Computed values

Compound & Space group & System & Method & Remark & Result \\
\hline
gas-phase dissociative electron attachment e⁻ + YCl2(NMe2) → YCl(NMe2)⁻ + Cl & - & - & ωB97M-V//ωB97X-D3(BJ) & not checked against measurements & minimum energy thermochemically required for the reaction at 0 K 4.40 eV \\
ML WS₂ & - & one impact of a neutral 5 eV Cl atom, normal incidence, impact parameter 0.49 Å to a topmost S and 1.42 Å to W at 1.6 Å below the top, T = 0 K & PBEsol molecular dynamics & not checked against measurements; one trajectory, not a mean & N_broken (slab bonds, final) 0.00 \\
thermal ALD of TiN on N/Ti-terminated TiN(100) from TiCpCl3, then (CH3)2NNH2 & - & doses: 10 Pa for 2 s then 100 Pa for 10 s, with 5 s purges & a mean-field microkinetic model on RPBE//rev-vdW-DF2 (worse than guessing on published processes) & this model missed its lab check; the model lacks some of a nitride's states, so a lack of growth may be false; the model has no sink for the precursor's carbon, so any that stays limits growth; no growth of TiN; that may be false, as this functional puts deposition too far uphill & net growth per cycle (GPC) of N at 400 °C 0.0087 atoms/nm²; net growth per cycle (GPC) of Ti at 400 °C 0.0087 atoms/nm² \\
amorphous In-Ga-Zn oxide (In:Ga:Zn = 3:1:1) & - & H atom (of a hydroxyl; nearest O at 1.015 and 1.59 Å; its O has Ga at 1.93 Å (which has 4 O), Zn at 2.08 Å (5 O), In at 2.22 Å (6 O)) at interstitial H (charge -1; as a hydroxyl; nearest metals Ga at 2.4 Å, Zn at 2.5 Å, In at 2.6 Å, In at 2.8 Å and In at 2.9 Å) & r2SCAN & such values missed their lab check, which had only other elements; a learned potential made the glass; it may ionize in a larger cell; metals trap two of the electrons, and in HSE06 such forms are almost never as stable as charge +1; includes a lasting rearrangement of the glass & C_Q (e²qQ/h) of ²H 0.159 MHz; electric field gradient asymmetry parameter 0.07 \\
4H-SiC & - & substitutional iron on the carbon site, Fe_C(k) center in the 4H lattice, relaxed off-site configuration, q = +2, spin state 2S = 2 & HSE06 (partly with r²SCAN force constants) + T-matrix & not checked against measurements; the defect's scattering is probably a little low; a charged defect's resonance can depend on the cell's size; leaves out scattering by the defect's spin or reorientation; from a small supercell, whose images affect the defect strongly & first (lowest) phonon-scattering resonance frequency, from phase shifts, whether sharp or broad 3.7 THz \\
C on Ga's site with added H near the interface of Al2O3 on GaN(0001) & - & depth 1.3 Å in the GaN, Ga-polar (0001) face against Al₂O₃, interface 1 & HSE06 & one site in one model; not checked against measurements & hydrogen binding energy (> 0 if bound) relative to the interstitial 5.1 Å within GaN, EF at the CBM of GaN 3.49 eV \\
amorphous Ga-Zn oxide (Ga:Zn = 5:1) & - & O atom (bonded to 3 Ga; 2.52 Å from the defect) at an O vacancy holding one H (charge -1; as H on metal; the missing O was bonded to 3 Ga; nearest metals Ga at 1.9 Å, Ga at 2.0 Å, Ga at 2.5 Å, Ga at 2.9 Å and Zn at 3.0 Å) & r2SCAN & such values missed their lab check; a learned potential made the glass; metals trap two of the electrons; includes a lasting rearrangement of the glass & C_Q (e²qQ/h) of ¹⁷O 5.69 MHz; electric field gradient asymmetry parameter 0.44 \\
hafnon (HfSiO₄) & - & substitutional yttrium on the hafnium site next to substitutional fluorine on the oxygen site, most stable configuration of each charge state & HSE06 & the supercell may bias an open shell's anisotropy; a charge isn't stable at this strain; not checked against measurements & ε(+1/0) − E_VBM at -2% biaxial (001) strain -0.048 eV \\
the gas-phase oxygen transfer Ir(CH2CHCH2)(CO)2 + N2O → IrO(CH2CHCH2)(CO)2 + N2 & - & - & transition-state theory with Eckart tunneling on PW6B95-D3(BJ)//ωB97X-D3(BJ) & the same calculation in ωB97M-V missed its lab check on rates; a far lower saddle may exist & log10 of the high-pressure-limit rate constant (cm³ molecule⁻¹ s⁻¹) at 100 °C -38.8; log10 of the high-pressure-limit rate constant (cm³ molecule⁻¹ s⁻¹) at 200 °C -33.3; log10 of the high-pressure-limit rate constant (cm³ molecule⁻¹ s⁻¹) at 300 °C -29.7; log10 of the high-pressure-limit rate constant (cm³ molecule⁻¹ s⁻¹) at 400 °C -27.1 \\
Nb₂N & P3̄1m & palladium interstitial defect & r2SCAN & not checked against measurements; a lower, disordered structure isn't counted & solution energy of Pd relative to bulk Pd 5.32 eV \\
anatase TiO2 & I41/amd & N on O's site, net spin 0 μB at charge +1 and 1 μB at charge 0, in a metastable form at charge +1 & HSE06 & one charge is never the lowest (negative U); a lower electronic state was found; the host also self-traps holes; such energies were too low in their lab check & E_opt (vertical), hole photoionization to the valence band from charge +1 1.63 eV \\
hydroxylated monoclinic ZrO2(-111), with 2.3 terminal OH, 2.3 bridging OH and 2.3 H2O per nm² & - & reaction O-H* + Si2Cl6 → O-Si(SiCl3)Cl2* + HCl (first ligand exchange; SiCl3 = trichlorosilyl), 1.33 nm² cell & r²SCAN+rVV10 & other bonds change too; the saddle covers only a later part of the step & TS bond length of the new H-Cl bond 1.34 Å; TS bond length of the new Si-O bond 1.59 Å; TS bond length of the scissile O-H bond 1.71 Å; TS bond length of the scissile Si-Cl bond 3.66 Å \\
AlN(10-10), with one NH2 on each top Al and one H on each top N & - & reaction N-AlH2(NEtMe2)* + NH3 → N-AlH(NH2)(NEtMe2)* + H2 (co-reactant's ligand exchange; following N-H* + AlH3(NEtMe2) → N-AlH2(NEtMe2)* + H2; the grafted Al is bonded to one N and two NH2 of the surface), 0.93 nm² cell & transition-state theory on rev-vdW-DF2//r²SCAN+rVV10 & r2SCAN+rVV10 missed its lab check on barriers; a ligand had already left the adsorbed group, unlike in the equation; the reference surface relaxed to a lower form; the starting fragment isn't quite the equation's & lg(k/s⁻¹) for passage over the barrier from the adsorbed state at 300 °C 7.1; lg(k/s⁻¹) for passage over the barrier from the adsorbed state at 400 °C 7.8 \\
C54 TiSi₂ (131) twin boundary with Sn substituting for Si & - & solute coverage 1.37 nm⁻², axes a < b < c & PBEsol + Landauer transport & the same calculation in r2SCAN missed its lab check on pure metals' clean boundaries; may not be converged & increase in resistance-area product over the clean boundary -0.19 fΩ m²; area-specific resistance 1.73 fΩ m²; mean probability of electron backscattering at the interface 51.8 %; Landauer–Büttiker conductance per unit area 0.3003 ×10¹⁵ S/m² \\
monoclinic HfO₂ & P2₁/c & substitutional niobium on the hafnium site next to substitutional indium on the hafnium site, total spin moment of 1 μB in the +1 charge state and 0 μB in the 0 charge state & HISS & such values missed their lab check & Eem^vert (e⁻ capture, initial q = +1) 4.21 eV \\
HfN & Fm3̄m & cadmium diffusion via vacancies, on the Hf sublattice, in a pair with one Hf vacancy & PBEsol on r²SCAN geometries & not checked against measurements & Eb(solute–vacancy), with Eb > 0 for attraction 0.04 eV \\
oxygen vacancy in amorphous Ga–Sn–O (Ga:Sn = 1:1) & - & - & r2SCAN & a learned potential made the glass; not checked against measurements; the RPA puts such levels lower in energy; some of its traps are shallow in r2SCAN, and may ionise in a larger cell; at some sites another trap is over 1 eV lower & standard deviation of the (+2/0) charge transition level over sites 0.55 eV; spread (1σ) of the +2/0 defect transition level over sites, once any downhill hop has occurred in each charge state 0.56 eV; σ_sites of the +2/0 transition level, both charges at a single site 0.46 eV \\
HfZrO4 & Pc & vacancy of O next to a vacancy of O, on the O site with 2 Hf + 2 Zr neighbours at a mean 2.19 Å and the O site with 2 Hf + 2 Zr neighbours at a mean 2.19 Å, net spin 0 μB at charge 0 and 1 μB at charge -1, in a metastable form at charge 0 & r2SCAN & one charge is never the lowest (negative U); the host also self-traps holes; such values missed their lab check & PL band width W(0 K) for hole capture by the -1 state 0.44 eV \\
2H-MoSe₂ & P6₃/mmc & substitutional bismuth on the selenium site & G0W0 from r²SCAN + r²SCAN+rVV10 relaxation energies & spin-orbit coupling matters here, and is left out; not converged with the cell's size; not checked against measurements & acceptor ionization energy (0/-) 0.26 eV \\
Zn,O-codoped wurtzite AlN with 4.17% of the cation sites occupied by Zn and 4.17% of the anion sites by O & - & σ = 0, Al₄₆Zn₂N₄₆O₂ SQS (one configuration), lowest path found for P reversal of 48 f.u., no constraint on the path & r2SCAN & not checked against measurements & switching barrier Eb 86.5 meV per formula unit \\
amorphous In-Ga-Zn oxide (In:Ga:Zn = 1:1:2) & - & In atom (bonded to 4 O and 1 H; to 4 O without the defect; 2.21 Å from the defect) at interstitial H (charge -1; as H on metal; nearest metals Ga at 1.6 Å, In at 2.2 Å, Zn at 2.6 Å, Zn at 2.7 Å and Ga at 3.6 Å) & r2SCAN & such values missed their lab check, which had only other elements; a learned potential made the glass; usually not the lowest form at this charge; includes a lasting rearrangement of the glass & ¹¹⁵In quadrupolar coupling constant C_Q 242 MHz; electric field gradient asymmetry parameter 0.88 \\
hexagonal La₂O₃ & - & substitutional yttrium on the lanthanum site next to substitutional hafnium on the lanthanum site, charge 0, spin 1/2, about C1 symmetry, nucleus: Y with 5 O at 2.22 to 2.43 Å, part of the defect, 3.58 Å from the atom with the most spin & r²SCAN on HSE06 geometries & the isotropic part lacks core polarization & ⁸⁹Y Fermi contact coupling a_iso 1.95 MHz; A_dip(⁸⁹Y) (A∥ = A_iso + 2A_dip) -1.19 MHz \\
reaction Co(CH3CH(CH3)NCHCNCH(CH3)CH3)* → Co* + CH3CH(CH3)NCHCNCH(CH3)CH3* on Co/Si-terminated CoSi(100) precovered with 12.8 Si per nm² & - & slab cell with a surface area of 1.56 nm² & r²SCAN+rVV10//rev-vdW-DF2 & this method puts whole depositions too far uphill; the surface itself rearranges; the layer rearranges into a higher form than its reference, and a lower one may exist; the slab's lower magnetic state isn't used & energy of reaction with all species adsorbed separately -0.21 eV \\
Ga₂O₃ in the amorphous state & - & Ga atom (with a share of the trapped electrons; neighbours O at 1.91, 1.93 and 2.02 Å; nearest metal Ga at 2.40 Å; 1.63 Å from the defect) at an O vacancy holding one H (charge -1; as H on metal; the missing O was bonded to 3 Ga; nearest metals Ga at 1.6 Å, Ga at 1.9 Å, Ga at 2.1 Å, Ga at 3.2 Å and Ga at 3.4 Å) & r2SCAN & a learned potential made the glass; metals trap two of the electrons & excess s-electron population in the atomic sphere over that of the same atom in the absence of the defect 0.18 \\
wurtzite GaN & P6₃mc & missing gallium atom next to substitutional scandium on the gallium site, charge -1, spin 1, about Cs symmetry, nucleus: Ga with 4 N at 1.92 to 1.95 Å, 1.92 Å from the atom with the most spin, mean of 2 alike & r²SCAN on HSE06 geometries & the isotropic part lacks core polarization; in a test radical the isotropic part was over 25% off the all-electron value & A_iso(⁶⁹Ga) -52.2 MHz; Ga-69 dipolar hyperfine constant A_dip (A∥ = A_iso + 2A_dip) 0.54 MHz \\
CaO & Fm3̄m & pure shear stress on the (111) plane in the [112̄] direction & PBEsol & - & true (Cauchy) shear stress when sheared by 1.4% 1.16 GPa; true (Cauchy) shear stress when sheared by 3.5% 2.93 GPa; true (Cauchy) shear stress when sheared by 7% 5.90 GPa; true (Cauchy) shear stress when sheared by 10.5% 8.78 GPa; true (Cauchy) shear stress when sheared by 14% 11.5 GPa; true (Cauchy) shear stress when sheared by 17.5% 13.9 GPa \\
C-doped GaAlAs₂ (P-4m2, 1.4×10²¹ cm⁻³, 6.25% of As sites substituted) & - & ordered alloy, neutral dopants in a periodic supercell, undoped r2SCAN lattice parameters, without SOC & r2SCAN & the same calculation in HSE06 missed its lab check & calculated dopant-induced band-gap change ΔEg between host-derived band edges -0.062 eV \\
BAs & F4̄3m & tensile axis ∥ [221], all other σij = 0 & RPBE & the same calculation in r2SCAN missed its lab check & ideal tensile strength (first maximum of the true stress) 25.6 GPa \\
diamond cubic Si & Fd-3m & Ge on Si's site next to Te on Si's site, charge +1, spin 1/2, about C3v symmetry, nucleus: Te with 3 Si at 2.63 to 2.64 Å and 1 Ge at 2.73 Å, part of the defect, 2.73 Å from the atom with the most spin & HSE06 & probably depends on the cell's size; sensitive to the k-mesh & spin density integrated over the atom's Voronoi cell 0.015 electrons; spin-up minus spin-down s occupation in the atom's PAW sphere 0.044 electrons; l = 1 component of the spin population in the atom's PAW sphere -0.025 electrons; Nd↑ − Nd↓ in the atom's PAW sphere 0.001 electrons \\
amorphous In-Ga-Zn oxide (In:Ga:Zn = 1:2:1) & - & O atom (bonded to 1 In and 2 Ga; 3.21 Å from the defect) at interstitial H (charge +1; as a hydroxyl; nearest metals Ga at 2.3 Å, Ga at 2.6 Å, In at 2.7 Å, Ga at 2.8 Å and In at 3.0 Å) & r2SCAN & such values missed their lab check; a learned potential made the glass & C_Q (e²qQ/h) of ¹⁷O 4.14 MHz; electric field gradient asymmetry parameter 0.56 \\
N_O point defect close to the interface of amorphous Al₂O₃ on amorphous InGaZnO₄ & - & 2.7 Å into the amorphous InGaZnO4 from interface 2, at a site bonded to 1 Ga + 2 In + 1 Zn, Fermi level at the VBM of amorphous InGaZnO4, against N2 molecules and O2 molecules & HISS & one site in one model; the defect moves or rebonds away from this site; not converged with the cell's size; an unsure charge correction; not checked against measurements & defect formation energy in charge state +5 -8.23 eV; defect formation energy in charge state +4 -6.60 eV \\
the reaction NH2N* → NH2* + N* on Rh(100) & - & - & r²SCAN+rVV10//rev-vdW-DF2 & the same calculation in rev-vdW-DF2 missed its lab check & activation barrier relative to the adsorbed reactant 0.70 eV \\